{"formula": "(100)-oriented orthorhombic perovskite LaGaO₃ surface", "case": "d_slab = 5.5 Å", "xc": "DFT-PBE", "remark": "doubtful: it includes the strain energy of another functional's geometry", "specific surface energy [J/m2]": 0.9}